With HSE06, we obtain for a neutral Br vacancy in a sheet of RhPoBr (36-atom cell, from the pure elements) an E_f of 2.6 eV.
Calculations on the neutral point defect Rh_As in tetragonal RhFeBaAs2 (I-4m2) (25-atom cell, chemical potentials of the pure elements) with MACE-MPA-0 (machine-learned potential) yield an E_f of 2.0 eV.
Calculations on the neutral point defect V_Ir (site 3 of 3) in tetragonal Ir4La2AsP3 (P-4m2) (30-atom cell, chemical potentials of the pure elements) with PBEsol yield an E_f of 1.3 eV.
Calculations on a neutral Sc vacancy (site 3 of 3) in Y2Sc3InN6 (C2) (36-atom cell, from the pure elements) with PBEsol yield an E_f of 9.2 eV.
Calculations on the neutral point defect V_Zn (next to 2 S and 2 Se) in orthorhombic Zn3CdS3Se (Pma2) (32-atom cell, chemical potentials of the pure elements) with r2SCAN yield an E_f of 4.1 eV.
Calculations on the neutral point defect V_F in tetragonal AlBaGeF (P4/nmm) (32-atom cell, chemical potentials of the pure elements) with r2SCAN+rVV10 yield an E_f of 6.0 eV.
With vdW-DF, we obtain for a neutral Sb vacancy (site 2 of 2) in Ga7As5Sb2 (Cm) (42-atom cell, from the pure elements) (remark: doubtful: it includes the strain energy of another functional's geometry) an E_f of 0.8 eV.
With LDA, we obtain for the neutral point defect N_i in monoclinic InMg7 (C2/m) (32-site supercell, μ_Mg at the Mg-rich limit) (remark: doubtful: it includes the strain energy of another functional's geometry) an E_f of -1.6 eV.
Calculations on the neutral point defect Li_i in tetragonal SnSrLi2Se4 (I-42m) (32-atom cell, chemical potentials of the pure elements) with PET-MAD-S 1.6 (machine-learned potential) yield an E_f of -0.8 eV.
Calculations on the neutral point defect v_Ga in rhombohedral Ga2Co4MnV (R-3m) (32-atom cell, chemical potentials of the pure elements) with r2SCAN (remark: doubtful) yield an E_f of 3.9 eV.
Calculations on the neutral point defect V_S (site 5 of 6) in rhombohedral Zn5Hg2S6Te (R3m) (42-atom cell, chemical potentials of the pure elements) with PBEsol yield an E_f of 3.8 eV.
With r2SCAN, we obtain for a neutral Mg vacancy (site 2 of 2) in Mg2Zn3SSe4 (R3m) (40-atom cell, from the pure elements) an E_f of 5.2 eV.
With PBEsol, we obtain for the neutral point defect V_Zn in tetragonal Al4ZnAg3Ba2 (P-4m2) (40-atom cell, chemical potentials of the pure elements) an E_f of 1.1 eV.
Calculations on a neutral H interstitial in In3Ga4AlAs8 (Amm2) (32-atom cell, from the pure elements) with PBEsol (remark: doubtful) yield an E_f of 1.4 eV.
With r2SCAN, we obtain for the neutral point defect v_O (next to 5 Mg and 1 V) in tetragonal ZnVMg6O8 (P4/mmm) (32-atom cell, chemical potentials of the pure elements) an E_f of 6.9 eV.
Calculations on the neutral point defect V_P (next to 4 Ga) in orthorhombic ordered Ga0.75Al0.25P (I212121) (32-atom cell, chemical potentials of the pure elements) with PBEsol+D3(BJ) (remark: doubtful: it includes the strain energy of another functional's geometry) yield an E_f of 3.6 eV.
Calculations on the neutral point defect Se_Te (site 1 of 3) in hexagonal MoW3Se2Te6 (P-6m2) (36-atom cell, chemical potentials of the pure elements) with HSE06 (remark: doubtful: it includes the strain energy of another functional's geometry) yield an E_f of -0.7 eV.
Calculations on the neutral point defect V_Mn in monoclinic MnAgO2 (C2/m) (36-atom cell, chemical potentials of the pure elements) with SCAN+rVV10 (remark: not the ground state; doubtful: it includes the strain energy of another functional's geometry) yield an E_f of 4.0 eV.
Calculations on the neutral point defect Ga_S in monoclinic GaIn3Te3S (Cm) (32-atom cell, chemical potentials of the pure elements) with HSE06 (remark: doubtful: it includes the strain energy of another functional's geometry) yield an E_f of 1.8 eV.
Calculations on the neutral point defect v_Y (site 1 of 2) in tetragonal Pd12VY3 (P4/mmm) (32-atom cell, chemical potentials of the pure elements) with r2SCAN+rVV10 yield an E_f of 5.7 eV.
With r2SCAN+rVV10, we obtain for the neutral point defect Co_S in orthorhombic CoPS (Pmn21) (24-atom cell, chemical potentials of the pure elements) an E_f of 4.0 eV.
Calculations on the neutral point defect Zr_Nb in monoclinic NbTiZrN3 (C2/c) (36-atom cell, chemical potentials of the pure elements) with vdW-DF (remark: doubtful: it includes the strain energy of another functional's geometry) yield an E_f of -1.2 eV.
Calculations on the neutral point defect V_Pt (site 2 of 4) in tetragonal Pt7MgCa2P3 (I-4m2) (26-atom cell, chemical potentials of the pure elements) with r2SCAN yield an E_f of 1.7 eV.
Calculations on the neutral point defect S_Se in orthorhombic VMoS3Se (Pmm2) (24-atom cell, chemical potentials of the pure elements) with mBEEF (remark: doubtful: it includes the strain energy of another functional's geometry) yield an E_f of -0.5 eV.